cobalt monosilicide (CoSi) [P2₁/c], (010) surface, spin polarisation off by DFT-r2SCAN -> surface energy 2.0 J/m2
MgVSiO4 [Imma], (001) surface by r2SCAN+U -> surface energy 1.4 J/m2
Hf3P4 [I-43d], (611) surface by DFT-r2SCAN -> surface energy 1.1 J/m2
KBiMgIrO6 [R3], (11-20) surface by DFT-r2SCAN -> surface energy 0.9 J/m2
Cu₃HgS₈(221̄) slab [C2/m] by r2SCAN+rVV10 -> surface energy 0.4 J/m2
GaSbPo₂(011̄5) slab [R3̄m] by r2SCAN+D4 -> surface energy 0.4 J/m2
Ni₁₂Ga₇GeAs₄(021̄) slab [P1], spin polarisation off by DFT-r2SCAN -> surface energy 1.4 J/m2
Pt₂In₃Al₂(071) slab [Immm] by DFT-r2SCAN -> surface energy 0.9 J/m2